Calculated properties

compound; symmetry; case; theory; remark; result
Dion–Jacobson layered perovskite CsLaNb2O7; -; +2% uniaxial strain along [100], other dimensions held; DFT (PBE); -; "strain energy 3.878 meV per atom; tension-positive uniaxial stress 4.107 GPa"
ordered Ge0.375Si0.625; P3m1, #156; -3% biaxial strain in the (0001) plane, other dimensions held; GFN1-xTB (tight binding); -; "strain energy 27.72 meV per atom; mean in-plane stress (negative in compression) -6.987 GPa"
ordered CoGe0.25Si0.75; R3, #146; -1.5% biaxial strain in the (0001) plane; GFN1-xTB (tight binding); -; "strain energy 4.332 meV per atom; mean in-plane stress (negative in compression) -4.151 GPa"
In4Ga2P5As; Pm, #6; -2% biaxial strain in the (100) plane; PET-OMAD-S (machine-learned potential); -; "strain energy 5.647 meV per atom; mean in-plane stress (negative in compression) -1.911 GPa"
LuNbS6; -; free-standing 2D crystal, +3% uniaxial strain in its plane, at right angles to a shortest lattice vector, other dimensions held; PET-MAD-S 1.6 (machine-learned potential); -; "strain energy 5.277 meV per atom; uniaxial membrane stress (negative in compression) 2.337 N/m"
InGaAlAs3; Imm2, #44; +3% biaxial strain in the (100) plane; PET-OMAD-S (machine-learned potential); -; "strain energy 16.43 meV per atom; mean in-plane stress (negative in compression) 3.458 GPa"
Ti3Fe5; Im-3m, #229; -1% biaxial strain in the (001) plane; DFT (PBEsol); doubtful; strain energy 3.345 meV per atom
Li2F; P-3m1, #164; +0.8% uniaxial strain along [11-20]; DFT (PBEsol); -; "strain energy 0.019 meV per atom; tension-positive uniaxial stress 0.542 GPa"
YScTa2O8; P2, #3; +1.5% uniaxial strain along [100]; MACE-MPA-0 (machine-learned potential); -; "strain energy 1.358 meV per atom; tension-positive uniaxial stress 2.383 GPa"
HgZnSSe; R3m; +3% biaxial strain in the (0001) plane; CHGNet 0.3.0 (machine-learned potential); -; "strain energy 5.171 meV per atom; mean in-plane stress (negative in compression) 1.083 GPa"
Ga2Al2NP3; Pm; +4.5% shear strain between [010] and [001]; DFT (PBE); -; "strain energy 5.436 meV per atom; shearing stress (τ) 2.132 GPa"
GeSi9; I-4m2; +0.8% uniaxial strain along [100]; SevenNet-l3i5 (machine-learned potential); -; "strain energy 0.510 meV per atom; tension-positive uniaxial stress 0.988 GPa"
ordered Sn0.125Si0.375Ge0.5; Cm, #8; +0.8% biaxial strain in the (001) plane; DFT (PBE); -; "strain energy 1.324 meV per atom; mean in-plane stress (negative in compression) 1.191 GPa"
Ge3Si3N8; R3; +2.4% biaxial strain in the (10-10) plane, other dimensions held; MACE-MPA-0 (machine-learned potential); -; "strain energy 18.94 meV per atom; mean in-plane stress (negative in compression) 11.09 GPa"
ordered RuGe0.75Sn0.25; R3, #146; +2.4% biaxial strain in the (0001) plane, other dimensions held; MACE-MPA-0 (machine-learned potential); -; "strain energy 19.02 meV per atom; mean in-plane stress (negative in compression) 7.596 GPa"
MgZn; P63/mmc; -1.2% uniaxial strain along [0001]; MACE-MPA-0 (machine-learned potential); -; "strain energy 0.399 meV per atom; tension-positive uniaxial stress -0.581 GPa"
NiAuSn8; C222; +3% biaxial strain in the (001) plane; DFT (PBE); doubtful; strain energy 12.57 meV per atom
KMgSb; P4/nmm, #129; -3% biaxial strain in the (001) plane; DFT-LDA; -; "strain energy 10.56 meV per atom; mean in-plane stress (negative in compression) -1.968 GPa"
GeSi3; P-4m2; -4.5% biaxial strain in the (001) plane; DFT (PBEsol); -; "strain energy 45.33 meV per atom; mean in-plane stress (negative in compression) -7.975 GPa"
AgCuS; Cmcm, #63; +3% biaxial strain in the (001) plane; PET-OMat-S (machine-learned potential); -; "strain energy 12.92 meV per atom; mean in-plane stress (negative in compression) 3.360 GPa"
ordered In0.75Al0.25P; Cm, #8; -2.4% uniaxial strain along [001], other dimensions held; DFT (PBE); -; "strain energy 5.877 meV per atom; tension-positive uniaxial stress -2.963 GPa"
SrZrPd2Bi2; R3m, #160; +1% uniaxial strain along [1-100]; DFT (PBEsol); -; "strain energy 0.701 meV per atom; tension-positive uniaxial stress 0.960 GPa"
Sb2O3; Pccn, #56; -0.5% biaxial strain in the (010) plane; MACE-MPA-0 (machine-learned potential); -; "strain energy 0.160 meV per atom; mean in-plane stress (negative in compression) -0.272 GPa"
ordered Mo0.25W0.75S2; R3m, #160; -2.25% biaxial strain in the (0001) plane, other dimensions held; SevenNet-l3i5+D3(BJ) (machine-learned potential); -; "strain energy 17.04 meV per atom; mean in-plane stress (negative in compression) -7.436 GPa"
W2MoSi6; C2/m, #12; +0.5% biaxial strain in the (001) plane; DFT (PBEsol); -; "strain energy 1.075 meV per atom; mean in-plane stress (negative in compression) 2.668 GPa"
ZnSnO2; Pm, #6; +0.75% biaxial strain in the (001) plane; SevenNet-0 (machine-learned potential); -; "strain energy 0.356 meV per atom; mean in-plane stress (negative in compression) 0.479 GPa"
Mo3ReS8; Imm2, #44; +1.5% uniaxial strain along [100]; PBE+D3(BJ); -; "strain energy 1.879 meV per atom; tension-positive uniaxial stress 2.327 GPa"
β-GaS; P63/mmc; -1.5% biaxial strain in the (0001) plane; PBEsol+D3(BJ); -; "strain energy 4.722 meV per atom; mean in-plane stress (negative in compression) -2.311 GPa"
AlGaHfMoO8; Cm, #8; +2.4% biaxial strain in the (010) plane; DFT (PBEsol); -; "strain energy 13.17 meV per atom; mean in-plane stress (negative in compression) 7.017 GPa"
Sc4Al3N7; R-3m, #166; +1% biaxial strain in the (0001) plane; MACE-MPA-0+D3(BJ) (machine-learned potential); -; "strain energy 3.344 meV per atom; mean in-plane stress (negative in compression) 5.288 GPa"
Ti3Nb2Ru5; P2/m; +1.6% uniaxial strain along [100], other dimensions held; MACE-MPA-0 (machine-learned potential); -; "strain energy 3.632 meV per atom; tension-positive uniaxial stress 4.688 GPa"
InGa3TeSe3; P3m1; +3.6% shear strain between [1-100] and [11-20]; PBE+D3(BJ); -; "strain energy 3.019 meV per atom; shearing stress (τ) 0.996 GPa"